At the GGA-PBE level, ordered Ba0.5Sr0.5O3 (space group No. 200) shows a density of 4.43 g/cm³, an energy above competing phases of 11 meV/atom, a cohesive energy of 4.18 eV/atom and a states at Fermi level of 0.34 per eV per atom.

As measured, CoCrO4 (phase not stated) has a density of 4 g/cm³ (298 K). According to r²SCAN, CoCrO4 (space group No. 82) has a density of 2.45 g/cm³ and a cohesive energy of 4.84 eV/atom.

At the GGA-PBE level, KNaO (space group C2/c) shows a density of 2.18 g/cm³, an energy above competing phases of 38 meV/atom and a cohesive energy of 2.76 eV/atom.

According to r2SCAN+rVV10, K2RuTaO6 (space group Fm-3m) has a density of 6.26 g/cm³ and a cohesive energy of 5.61 eV/atom.

At the GGA-PBE level, CNbSeTi (space group No. 62) shows a density of 6.79 g/cm³, an energy above competing phases of 15 meV/atom, a cohesive energy of 6.59 eV/atom and a states at Fermi level of 0.35 per eV per atom.

At the r²SCAN level, N6Pm3Ta2 (space group No. 139) shows a density of 9.22 g/cm³, an energy above competing phases of -97 meV/atom and a states at Fermi level of 0.12 per eV per atom.

Experimentally, CsClO4 (phase not stated) has a density of 3.327 g/cm³ (277 K, orthorhombic). At the r²SCAN level, CsClO4 (space group I41/amd) shows a density of 3.46 g/cm³, an energy above competing phases of 18 meV/atom and a cohesive energy of 2.97 eV/atom.

According to r²SCAN, Cs6FeMo2O10 (space group No. 1) has a density of 3.99 g/cm³, an energy above competing phases of 31 meV/atom and a cohesive energy of 4.59 eV/atom.